According to LAK, LiAgIn2SeS3 (space group P1) (remark: doubtful: it includes the strain energy of another functional's geometry) has an energy of mixing from LiAgIn2S4 and LiAgIn2Se4 in the I-4 structure of 3.559 meV/atom.